Computed values

r²SCAN+rVV10 gives a surface O atom (bonded to 3 Hf, and to Ta of the adsorbate; 1.3 Å below the adsorbate-free surface's top heavy atom) beside the adsorbed product of the step O-H* + Ta(NtBu)(NEt2)3 → O-Ta(NtBu)(NEt2)2* + HNEt2 on monoclinic HfO₂(1̄11) hydroxylated to 2.3 bridged and 2.3 terminal OH groups/nm² (coverage 0.76 per nm²) (remark: the product may have lower forms) a length of the shortest oxygen–hafnium bond of 2.18 Å, a length of the longest oxygen–hafnium bond of 2.27 Å and an O–Ta bond length to the adsorbate of 2.16 Å.